Calculated properties

- indium aluminum phosphide (InAlP₂) (P-4m2, #115): DFT-PBEsol effective mass of electrons 0.33 m_0
- rock-salt PbSe (Fm-3m), at 2 GPa: GW (G₀W₀@PBE) calculated smallest direct gap 0.470 eV; vs lab value: PbSe (rocksalt, Fm-3m) at ambient pressure: smallest direct gap 0.29 eV (300 K)
- zirconium scandium nitride (ZrScN₂) (P4/mmm, #123), 1/1 superlattice: PET-OMat-S (machine-learned potential) ΔH_f -1.9 eV per atom
- tantalum niobium carbide (Ta₃NbC₄) (P4/mmm, #123): DFT-PBEsol K_0 340 GPa